{"compound": "trigonal BiGaRbH", "space_group": "No. 156", "system": "V_{H}⁰ defect, 36-atom cell, from the pure elements", "method": "LDA", "remark": "doubtful: it includes the strain energy of another functional's geometry", "formation energy [eV]": 0.79}
{"compound": "PdAu2Cu2Zn2", "space_group": "C2/m", "method": "r²SCAN+SOC", "density of states within about 0.2 eV of the Fermi energy [states/eV per atom]": 0.286}
{"compound": "monoclinic BiAuSrSe3(110) surface", "space_group": "No. 11", "system": "10.8 Å film", "method": "PBEsol", "ionization potential [eV]": 4.85}
{"compound": "cubic ThCs2I6(111) surface", "space_group": "No. 225", "system": "13.7 Å film", "method": "MVS", "ionization potential [eV]": 6.50}
{"compound": "tetragonal Co8Mo", "space_group": "No. 139", "method": "HSE12s", "calculated E_gap [eV]": 0.00}
{"compound": "HgC4N2H4Br2", "space_group": "C2/m", "system": "neutral Br vacancy, 26-atom cell, from the pure elements", "method": "rVV10", "formation energy [eV]": 2.40}
{"compound": "tetragonal GaPt6Mg", "space_group": "No. 123", "system": "Zn_{Pt} defect (next to 4 Mg and 8 Pt), 1 in 24", "method": "vdW-DF3-opt1", "density of states within about 0.4 eV of the Fermi energy [states/eV per atom]": 0.638}
{"compound": "orthorhombic Rh2YB2C", "space_group": "No. 69", "method": "r2SCAN", "density of states within about 0.4 eV of the Fermi energy [states/eV per atom]": 0.339, "GH [GPa]": 55.98, "Hill Young's modulus EH [GPa]": 154.5, "Voigt-Reuss-Hill Poisson ratio ν_VRH": 0.380, "longitudinal wave speed cL in a polycrystal [km/s]": 6.240, "polycrystalline transverse sound velocity [km/s]": 2.746}
{"compound": "tetragonal Sc8Y", "space_group": "No. 139", "method": "PET-OMat-S (machine-learned potential)", "GH [GPa]": 20.30, "Hill Young's modulus EH [GPa]": 53.23, "stiffness matrix element C11 [GPa]": 81.31, "stiffness matrix element C12 [GPa]": 19.68, "stiffness matrix element C13 [GPa]": 40.12, "stiffness matrix element C33 [GPa]": 60.46}
{"compound": "rhombohedral SnGe4Se4Te(11-20) surface", "space_group": "No. 160", "system": "4.0 Å film", "method": "PBEsol", "electron affinity χ [eV]": 3.97}
{"compound": "monoclinic AgPt2B", "space_group": "No. 11", "method": "PBEsol", "remark": "doubtful: it relaxed to a cell whose proportions differ from the given one's by over 8%", "calculated E_gap [eV]": 0.00}
{"compound": "MnNi2Zn", "space_group": "Fm-3m", "system": "(110) surface, 6.0 Å film", "method": "PBEsol+DMFT", "max. long-lived d moment (PM state) [μ_B]": 3.782, "maximum instantaneous local moment of a d shell [μ_B]": 3.875}
{"compound": "monoclinic Hg3Se2Te", "space_group": "No. 9", "method": "SG4", "calculated E_gap (HOMO-LUMO) [eV]": 0.023}
{"compound": "tetragonal PtIr5", "space_group": "No. 123", "method": "r2SCAN", "unit-cell edge length a [angstrom]": 2.726, "lattice constant c [angstrom]": 11.62, "theoretical density [g cm⁻³]": 22.24, "avg. NN distance rNN [angstrom]": 2.697, "minimum interatomic distance [angstrom]": 2.683}
{"compound": "SrSn2Se3", "space_group": "C2/m", "system": "Bi substituting for Sn, 1 in 10", "method": "HSE06", "calculated largest gap near EF [eV]": 0.613, "calculated E_gap (HOMO-LUMO) [eV]": 0.000}
{"compound": "InAl4PAs4", "space_group": "Imm2", "method": "r2SCAN", "calculated largest gap near EF [eV]": 1.677, "calculated E_gap (HOMO-LUMO) [eV]": 1.677}
{"compound": "Co2PtAl3", "system": "(110) film, about 8 Å thick (on the ordered crystal's own axes), with Ru for the outermost Al", "method": "r2SCAN", "density of states within about 0.2 eV of the Fermi energy [states/eV per atom]": 0.584, "spin polarisation of the electronic states near the Fermi level [%]": -31.97, "highest spin magnetic moment among all atomic sites [μ_B]": 1.894}
{"compound": "CoCu4", "system": "(0001) film, about 10 Å thick ({111} on the underlying cubic axes), with Fe for the outermost Cu", "method": "r2SCAN", "work function φ [eV]": 4.87}
{"compound": "tetragonal RhIrGe4(010) surface", "space_group": "No. 141", "system": "8.3 Å film", "method": "HSE06", "calculated E_gap [eV]": 0.00}
{"compound": "tetragonal PtRu2Nb", "space_group": "No. 123", "system": "Pt_{Nb}⁰ defect, 32-atom cell, from the pure elements", "method": "r²SCAN+SOC", "remark": "doubtful: it includes the strain energy of another functional's geometry", "formation energy [eV]": 2.59}
{"compound": "Mn2Fe4Ni", "space_group": "R-3m", "method": "PBEsol", "stiffness matrix element C33 [GPa]": 614.7, "stiffness matrix element C44 [GPa]": 137.8, "Voigt-Reuss-Hill Poisson ratio ν_VRH": 0.273, "longitudinal wave speed cL in a polycrystal [km/s]": 7.480, "polycrystalline transverse sound velocity [km/s]": 4.180, "Debye temperature ΘD from the average sound velocity [K]": 641.7}
{"compound": "SnSr2", "system": "(001)-oriented film, about 10 Å thick, with Eu for the outermost Sr", "method": "PBEsol", "magnetic moment [Bohr magnetons per atom]": 1.17}
{"compound": "orthorhombic AuY2(001) surface", "space_group": "No. 62", "system": "13.3 Å film", "method": "LDA", "work function φ [eV]": 2.21}
{"compound": "Nb2Ru6B", "space_group": "Fm-3m", "system": "W substituting for Nb, 1 in 8", "method": "r²SCAN+SOC", "remark": "doubtful: the average over energy may be far from the value at the Fermi level itself, and can even change the other way", "density of states within about 0.4 eV of the Fermi energy [states/eV per atom]": 0.636}
{"compound": "monoclinic ordered Ge1.5Si1.5N4", "space_group": "No. 9", "method": "PBEsol", "calculated E_gap [eV]": 3.23}
{"compound": "Heusler SnPd2Hf(110) surface", "system": "9.2 Å film", "method": "HISS", "calculated E_gap [eV]": 0.00}
{"compound": "cubic NbNa3Se4", "space_group": "No. 217", "method": "r2SCAN", "unit-cell edge length a [angstrom]": 7.458}
{"compound": "monoclinic CuScCaSe3", "space_group": "No. 11", "method": "HSE06", "calculated largest gap near EF [eV]": 1.275, "calculated E_gap (HOMO-LUMO) [eV]": 1.275}
{"compound": "Rh3Cu", "space_group": "P-6m2", "system": "(11-20) surface, 6.7 Å film", "method": "PBEsol", "surface energy per unit area [J m-2]": 2.60}
{"compound": "MnCo3Al2", "space_group": "P4/mmm", "system": "(101) surface, 8.0 Å film", "method": "PBEsol", "work function φ [eV]": 4.26}
{"compound": "tetragonal ScSrP(100) surface", "space_group": "No. 129", "system": "22.9 Å film", "method": "HSE03", "density of states within about 0.2 eV of the Fermi energy [states/eV per atom]": 0.651}
{"compound": "Bi2Cs3Br9 perovskite", "system": "I_{Br} defect (next to 1 Bi), 1 in 18", "method": "WC", "remark": "doubtful: it includes the strain energy of another functional's geometry", "energy of substitution [eV]": 0.36}